Computed values

LDA on r2SCAN+rVV10 geometries gives a vacuum-separated Hf0.5Zr0.5O2 (011) slab containing 6 cation planes and constructed from the non-centrosymmetric orthorhombic structure (space group Pca2_1) (polarization along the c axis, alternating Hf/Zr layers, OH⁻ added to the positive side and H⁺ to the negative side, 1 of each per 37 Å² surface cell) (remark: not checked against measurements) a surface energy (mean of both faces, relative to the crystal and free H2O at 0 K) of 1.27 J/m², an energy relative to the bulk monoclinic (P21/c) phase and free H2O at 0 K of 539.7 meV per cation, an energy of the crystal that it was cut from relative to the bulk monoclinic (P21/c) phase of 43.3 meV per cation and an energy change from the bare film (per pair of charges put on the faces, taking up H2O, negative if favorable) of -3.408 eV.